TaMo6 in Fmmm, +3% uniaxial strain along [010] | PBE (remark: doubtful) | energy difference ΔE with respect to the unstrained lattice: 11.83 meV/atom